Computed values

- Sn₂PtRh₂ (Cmc2₁): r2SCAN meta-GGA C44 6.6 GPa, C55 69.4 GPa, C66 44.1 GPa
- SnCd₃Rb₂P₄ (Cm): r²SCAN+rVV10 Sn 5p electron count per atom (filled states) 2.3, P 3p electron count per atom (filled states) 4.4, occupied P 3p band center relative to the Fermi level -2.28 eV
- CuPd₂Ba₈ (C2/m): r²SCAN+rVV10 formation energy from the elements -0.16 eV per atom
- Zr₅Sb₃O (P6₃/mcm): r2SCAN meta-GGA average Bader charge of Zr 1.26 e, average Bader charge of Sb -1.61 e, average Bader charge of O -1.46 e
- Bi₃Sr₁₀Sb₃ (P6̄2m): r²SCAN+rVV10 average Bader charge of Sr 1.30 e, average Bader charge of Bi -2.04 e, average Bader charge of Sb -2.09 e
- Sn₂AlPd₉ (P4/mmm): r2SCAN meta-GGA distance between the nearest palladium and aluminum atoms 2.73 Å, dNN(Pd–Pd) 2.73 Å, distance between the nearest palladium and tin atoms 2.81 Å
- Co₂P₅O₁₅ (P2/c): r²SCAN+U EFG Vzz (Co) 11.0 ×10²¹ V/m², EFG asymmetry parameter η at the Co site 0.69, magnitude of CQ(Co) 112 MHz, highest-frequency Co NQR line 22.7 MHz
- CuScGe (P6₃mc): r2SCAN meta-GGA EFG Vzz (Sc) -0.77 ×10²¹ V/m², EFG asymmetry parameter η at the Sc site 0.00, magnitude of CQ(Sc) 4.12 MHz, highest-frequency Sc NQR line 0.882 MHz, EFG Vzz (Cu) 0.43 ×10²¹ V/m², EFG asymmetry parameter η at the Cu site 0.00
- GaMg₂Li (Fm3̄m): r2SCAN meta-GGA CIELAB lightness L* 89, a* (CIELAB colour) -2, CIELAB yellow-blue coordinate b* -4, chroma C* 4
- Ag₅SbO₄ (C2/m): r2SCAN meta-GGA C11 146 GPa, C12 71.8 GPa, C13 115 GPa, C22 181 GPa, C23 62.9 GPa, C33 122 GPa
- SnGaAg₂Ba (P4/nmm): r2SCAN meta-GGA unscreened Drude plasma energy 4.43 eV, lowest of the three principal unscreened plasma energies 1.62 eV, energy of the lowest plasmon mode 10.40 eV, plasmonic FOM (−Re ε/Im ε) at 633 nm 0.66, solar energy absorption of an opaque layer 36 %, visible light transmittance of a 10 nm film 32 %
- FeCoF₆ (P1̄): HSE06 hybrid DFT highest Fe on-site moment magnitude within atom-centered spheres 4.10 μB, highest Co on-site moment magnitude within atom-centered spheres 3.21 μB